With r2SCAN on r2SCAN+rVV10 geometries, we obtain for a surface O atom (bonded to Ga and In, and to Zr of the adsorbate; 0.4 Å below the adsorbate-free surface's top heavy atom) beside reacted Zr(NMe2)4 (turned into C8H25N4Zr (with H from the slab, on Ga and O)) on amorphous InGaZnO4 with 6.9 OH per nm² (coverage 0.86 per nm²) (remark: one small patch, and a learned potential made the glass; the surface is metastable, as it has a lower form; other products may be lower) a ground-state Bader charge of O of -1.29 e and an O Bader charge (core-hole state, incl. hole charge) of -0.80 e.

Calculations on Li at an interstitial site in monoclinic HfO2 (charge +1) with r2SCAN meta-GGA yield an atoms-in-molecules (AIM) charge of one oxygen atom 3.2 Å from the defect's center of -1.35 e, an atoms-in-molecules (AIM) charge of one hafnium atom 3.3 Å from the defect's center of 2.65 e, an atoms-in-molecules (AIM) charge of one oxygen atom 3.4 Å from the defect's center of -1.29 e, a partial charge q from Bader analysis of one O atom 3.9 Å away from the defect center, the lower in signed value of 2 types there of -1.35 e, a Bader charge on a single O atom at 3.9 Å from the defect centre, the higher of 2 distinct values there of -1.29 e and an atoms-in-molecules (AIM) charge of one oxygen atom 4.3 Å from the defect's center of -1.35 e.

With r2SCAN meta-GGA, we obtain for a Sb substitutional on Al in α-Al2O3 (charge +2, atom: O with 3 Al at 1.89 to 2.06 Å and 1 Sb at 1.93 Å, 1.9 Å from the defect) a ground-state Bader charge of O of -1.49 e and a change in O Bader charge relative to the perfect crystal of 0.18 e.

With r2SCAN meta-GGA, we obtain for Y on Zr's site next to interstitial H in HfZrO4 (Pc) (polar orthorhombic phase, Hf and Zr in alternate (001) planes, charge 0) an atoms-in-molecules (AIM) charge of one oxygen atom 3.4 Å from the defect's center of -1.34 e, an atoms-in-molecules (AIM) charge of one oxygen atom 3.7 Å from the defect's center of -1.33 e, an atoms-in-molecules (AIM) charge of one oxygen atom 4.9 Å from the defect's center of -1.33 e and an atoms-in-molecules (AIM) charge of one oxygen atom 5.0 Å from the defect's center of -1.33 e.

With r2SCAN on r2SCAN+rVV10 geometries, we obtain for an O atom (bonded to C and Si of the surface; accepting an H bond from O) of reacted atomic O (turned into CH3O (with CH3 from the slab, on Si)) on α-cristobalite SiO2(101) slab terminated by 2.4 Me3SiO and 2.4 OH groups per nm² of surface (coverage 0.61 per nm²) (remark: one of several forms of this termination; other products may be lower) a ground-state Bader charge of O of -1.39 e, an O Bader charge (core-hole state, incl. hole charge) of -0.79 e and a number of electrons gained by the adsorbate on core-hole formation from Bader analysis, which overestimates the charge transfer of 0.41.

With r2SCAN on r2SCAN+rVV10 geometries, we obtain for an O atom (in C7H5CoO2; bonded to C) of reacted CoCp(CO)2 (inserted into a surface Si-Si bond) on F-covered Si(100)-p(2×1) with all dimers doubly occupied (one F per dimer Si) (coverage 0.85 per nm²) (remark: other products may be lower) a ground-state Bader charge of O of -1.14 e, an O Bader charge (core-hole state, incl. hole charge) of -0.69 e and a number of electrons gained by the adsorbate on core-hole formation from Bader analysis, which overestimates the charge transfer of 0.24.

Calculations on a surface O atom (bonded to In, and to Mo of the adsorbate; 0.8 Å above the adsorbate-free surface's top heavy atom) beside the adsorbed product of the step O-H* + MoO2Cl2 → O-MoO2Cl* + HCl on hydroxylated (111) surface of bixbyite-type In2O3 with a bridging OH coverage of 3.4 nm⁻² (coverage 0.56 per nm²) with r2SCAN on r2SCAN+rVV10 geometries (remark: the product may have lower forms) yield a ground-state Bader charge of O of -0.92 e.

With r2SCAN on r2SCAN+rVV10 geometries, we obtain for an O atom (bonded to C and Hf; accepting an H bond from O; one of 4 alike) of intact adsorbed Hf(OMe)4 on (0001) surface of 4H-SiC with every top-layer Si atom terminated by a single OH (coverage 1.02 per nm²) (remark: an idealized termination) a ground-state Bader charge of O of -1.21 e, an O Bader charge (core-hole state, incl. hole charge) of -0.71 e, a number of electrons gained by the adsorbate on core-hole formation from Bader analysis, which overestimates the charge transfer of 0.14 and a spread of the O 1s initial-state shifts across like atoms (highest minus lowest) of 0.44 eV.

With r2SCAN meta-GGA, we obtain for F on O's site next to a vacancy of O in rutile GeO2 (P42/mnm) (charge +1, atom: O with 3 Ge at 1.78 to 1.88 Å, 3.9 Å from the defect) a ground-state Bader charge of O of -1.31 e and a change in O Bader charge relative to the perfect crystal of -0.02 e.

Calculations on an O atom (in O2; bonded to O, and to Si of the surface; accepting an H bond from N) of reacted O3 (split into O2 (on Si) and H2NO (with NH2 from the slab, with no bond to the surface)) on β-Si3N4 (0001) facet functionalized with NH2 at 6.0/nm² and NH at 6.0/nm² (coverage 0.67 per nm²) with r2SCAN on r2SCAN+rVV10 geometries (remark: other products may be lower) yield a ground-state Bader charge of O of -0.78 e.